DFT results

When solid Er(phen)(acac)3 (molecular crystal, space group P21/c, Z = 4 in the primitive cell) is calculated with rev-vdW-DF2, the mean Er-O bond length is 2.303 angstrom, the mean Er-N bond length is 2.512 angstrom, the closest intermolecular O···H contact is 2.22 angstrom, the closest intermolecular C···H contact is 2.56 angstrom, the min. intermol. H-H dist. is 2.24 angstrom and the closest intermolecular Er···C contact is 4.06 angstrom.